First-principles data

r2SCAN run on am-InGaZnO4, O atom (bonded to 1 In and 2 Ga at 1.86 to 2.16 Å), pristine, quenched model 3 (remark: such values missed their lab check; a learned potential made the glass) finished: quadrupole coupling C_Q of ¹⁷O = 5.50 MHz, field-gradient asymmetry η = 0.50